When the reaction CCCCC* → CCC* + C2* on Si-terminated NbSi2(10-12) is calculated with RPBE//rev-vdW-DF2 (remark: not checked against measurements; the surface itself rearranges), the reaction energy at infinite separation of the adsorbed species is -0.30 eV.
We ran RPBE//rev-vdW-DF2 on IrF6* dissociation to IrF5* + F* at the (111) surface of iridium (remark: this method puts whole depositions too far uphill) and found that its reaction energy at infinite separation of the adsorbed species is -0.29 eV.
When the reaction of adsorbed cyclo[C(CHC)CHCCHCHCH] with adsorbed O to adsorbed cyclo[C(CHC)CCCHCHCH] and OH on Ru(0001) is calculated with rev-vdW-DF2 (remark: not checked against measurements), the reaction energy at infinite separation of the adsorbed species is 0.95 eV.
When splitting of cyclo[CH(SiCl2)CHCHCHCH]* into cyclopentadienyl* and SiCl2* on CsCl-type RuSi(110) with mixed Ru/Si termination is calculated with r2SCAN+rVV10//rev-vdW-DF2 (remark: not checked against measurements), the reaction energy at infinite separation of the adsorbed species is 0.44 eV.
We ran RPBE//rev-vdW-DF2 on the reaction SiI3OH* → SiI2OH* + I* on Si-terminated Mo3Si(110) (remark: not checked against measurements) and found that its reaction energy at infinite separation of the adsorbed species is -0.64 eV.
When the reaction Ga(CH3)2* + H* → GaCH3* + CH4(g) (elimination from an adsorbed fragment; the group's CH3 leaves with the other site's H) at neighbouring atoms of two dimers in one row (Ge-Ga(CH3)2 and Ge-H) on Ge(001)-(2×1):H surface, apart from the reacting sites (in-plane supercell area 2.56 nm²) is calculated with ωB97M-V//r2SCAN+rVV10 (remark: not checked against measurements), the ΔE to the non-interacting products (reaction energy) is 0.42 eV, the surface reaction energy excluding product desorption is 0.38 eV and the E_des (product) is 0.04 eV.
We ran rev-vdW-DF2 on Mo(NH)(CO)2* → Mo(NH)(CO)* + CO* on the Mo/N-terminated β-Mo2N(001) surface (remark: this method puts whole depositions too far uphill) and found that its reaction energy at infinite separation of the adsorbed species is -0.02 eV.
When CH3NH2(ads) → CH3(ads) + NH2(ads) on Si-terminated t-WSi2(112) is calculated with optB88-vdW//rev-vdW-DF2 (remark: not checked against measurements), the reaction energy at infinite separation of the adsorbed species is -1.33 eV.
We ran optB88-vdW//rev-vdW-DF2 on the reaction SiH2N(CH3)2* → N(CH3)2* + SiH2* on Si-terminated TaSi2(10-12) (remark: not checked against measurements) and found that its reaction energy at infinite separation of the adsorbed species is -0.01 eV.
We ran optB88-vdW//rev-vdW-DF2 on dissociation of adsorbed AlH2 into AlH* and H* on Al-terminated θ-CuAl2(001) (remark: this method puts whole depositions too far uphill) and found that its reaction energy at infinite separation of the adsorbed species is 0.14 eV.
When the reaction O-H* + Hf(NEtMe)4 → O-Hf(NEtMe)3* + HNEtMe (Hf(NEtMe)4 = tetrakis(ethylmethylamido)hafnium) at a full inhibitor layer of trimethoxy(propyl)silane (bound by Si(nPr)(OMe)3 + H* → SiC5H13O2* + CH4O; 2.8 per nm²), less one molecule per cell, on amorphous SiO2 with 4.1 OH/nm² (in-plane cell area 1.45 nm²) is calculated with HSE06-D3(BJ)//r2SCAN+rVV10 (remark: not checked against measurements; one patch of a glass that a learned potential made; the slab has a lower form), the energy change of reaction from isolated reactants to adsorbed products is -1.36 eV and the reaction energy including product desorption, relative to the separated reactants is -0.69 eV.
When the reaction O-H* + HfCp(OMe)3 → O-Hf(OMe)3* + CpH (HfCp(OMe)3 = (cyclopentadienyl)trimethoxohafnium) on amorphous Al2O3 with 7.2 OH/nm² (in-plane cell area 1.11 nm²) is calculated with r2SCAN+rVV10 (remark: not checked against measurements; one patch of a glass that a learned potential made; other bonds change too; the slab has a lower form), the energy change of reaction from isolated reactants to adsorbed products is -2.79 eV, the reaction energy including product desorption, relative to the separated reactants is -2.13 eV and the byproduct desorption energy, E_des is 0.66 eV.